Pb2Be4O7 (space group #186) by DFT-HSE06 => theoretical lowest direct bandgap 4.25 eV
BaCu9Au4 (space group #140) by DFT-r2SCAN => magnetic moment 0.00 Bohr magnetons per atom
Pb6ZrO8 (space group P21/c), gap: G0W0, wavelength: 248, period: 100, width: 30, height: 150 by Meep, on r²SCAN with the gap of G0W0@r²SCAN => 248 nm extinction ratio as a wire-grid polarizer 32.0 dB, 248 nm transmittance as a wire-grid polarizer 35 %
KFePtO4 (space group #10) by r²SCAN+U => D_calc 5.80 g/cm³, energy relative to competing phases -4 meV per atom
HfMnCo2 (space group Fm-3m) by DFT-r2SCAN => D_calc 10.62 g/cm³, energy relative to competing phases -32 meV per atom, cohesion energy 5.11 eV/atom, density of states at the Fermi level 0.38 per eV per atom
NaHoTe2 (space group #166) by DFT-HSE06 (remark: 4f levels left out) => theoretical bandgap 1.80 eV
Li2TlAl (space group #216) by DFT-r2SCAN => median-to-maximum ratio of the plasma frequencies along the three principal axes 1, total solar absorptance of a smooth, flat surface 41 %, luminous transmittance in daylight (10 nm film) 12 %, plasmonic FOM (−Re ε/Im ε) at 250 nm 2.21, optical reflectivity at a wavelength of 250 nm 76 %, reflectance contrast between polarisations at 250 nm 0 points
ZnAlGeN3 (space group #21), (101) facet by DFT-r2SCAN => valence band maximum below the vacuum level 5.80 eV
NaRuO2 (space group C2/m), (10-1) surface by DFT-r2SCAN => surface energy per unit area 1.05 J m⁻²
Hf5Si3 (space group #140) by DFT-r2SCAN => shear modulus 62 GPa, E 163 GPa
Gd3Ni2TaO9 (space group #14) by r²SCAN+U (remark: the magnetic order is undecided) => largest atomic magnetic moment 6.85 Bohr magnetons, saturation magnetization 0.00 T, energy of the lowest non-ferromagnetic order relative to the ferromagnetic state -22 meV per magnetic atom
Ba4SrFeOs2O12 (space group R-3m) by r²SCAN+U => bulk modulus 124 GPa